Ba3NF3 [P21/m], (10-1) surface, ending in F over F and Ba, from the bulk band edges | DFT-r2SCAN | VBM depth below vacuum 2.67 eV
BaMnPF [P4/nmm], (101) slab, top layer P, then MnF | DFT-r2SCAN | energy of occupied surface states above the valence band maximum 0.15 eV | directionally averaged tensile surface stress 0.4 N/m
SnSbBS<sub>4</sub> [P2<sub>1</sub>], (10-1) slab, top layer Sn, then S | r²SCAN+rVV10 | surface formation energy 0.18 J m⁻²
SrCoGa [P4/nmm] | r²SCAN+rVV10 | distance between the nearest cobalt and gallium atoms 2.46 angstrom | distance between the nearest strontium and cobalt atoms 3.13 angstrom